{"formula": "thermal ALD cycle WOCl4 / purge / SiH(CH3)3 / purge for W on W(110)", "case": "doses: 10 Pa for 2 s then 100 Pa for 10 s, with 5 s purges", "xc": "a mean-field microkinetic model on RPBE//rev-vdW-DF2 (worse than guessing on published processes)", "remark": "this model missed its lab check; saturation is unsure, as dense layers rebuild the surface; no growth of W, with solid C favoured; that may be false, as this functional puts deposition too far uphill", "net W growth per cycle (100 °C) [atoms/nm²]": 0.00, "net W growth per cycle (200 °C) [atoms/nm²]": 0.00, "net W growth per cycle (300 °C) [atoms/nm²]": 0.00, "net W growth per cycle (400 °C) [atoms/nm²]": 0.00}